MoO2Br2* → MoO2Br* + Br* on Mo(321) precovered with 7.2 CH3/nm², slab cell with a surface area of 1.11 nm² by r2SCAN+rVV10//rev-vdW-DF2 (remark: the same calculation in rev-vdW-DF2 missed its lab check on clean surfaces' barriers; the layer rearranges into a higher form than its reference, and a lower one may exist; the search may have missed a lower arrangement of the layer; the clean surface's value is doubtful; further bonds break past the saddle) -> coverage-induced shift of the transition-state energy from its clean-surface value, both relative to the gas phase 3.59 eV
Cl transfer to the surface (Ta(CH3)3Cl2* → Ta(CH3)3Cl* + Cl*) on the Si-terminated TaSi2(10-12) slab with a preadsorbed I layer of 6.5 atoms nm⁻², slab cell with a surface area of 1.53 nm² by rev-vdW-DF2 (remark: this method missed its lab check on clean surfaces' barriers; the saddle has no imaginary mode on a rigid slab; the surface itself rearranges; the layer rearranges into a higher form than its reference, and a lower one may exist; the search may have missed a lower arrangement of the layer; the saddle is mainly another motion than the bond's breaking; it binds differently on the clean surface) -> coverage-induced shift of the transition-state energy from its clean-surface value, both relative to the gas phase 2.30 eV
reaction Ir(cod)(Cp)* → Ir(cyclo[CCHCHCHCH])(cod)* + H* on Ir(211) precovered with 1.6 (Cp) per nm², 1.82 nm² cell, cod: 1,5-cyclooctadiene by r2SCAN+rVV10//rev-vdW-DF2 (remark: the same calculation in rev-vdW-DF2 missed its lab check on clean surfaces' barriers; the barrier may be far too high, as the path may not begin at the reactant's lowest pose; the clean surface was searched harder than the layer; the clean surface's value is doubtful; it binds differently on the clean surface) -> coverage-induced shift of the transition-state energy from its clean-surface value, both relative to the gas phase 0.58 eV
decomposition of *Al(C2H5)3 to *Al(C2H5)2 and *C2H5 over Al-terminated θ-CuAl2(001) already covered by 6.2 I adatoms per nm², slab cell with a surface area of 1.46 nm² by rev-vdW-DF2 (remark: this method missed its lab check on clean surfaces' barriers; it binds differently on the clean surface) -> coverage-induced shift of the transition-state energy from its clean-surface value, both relative to the gas phase 1.62 eV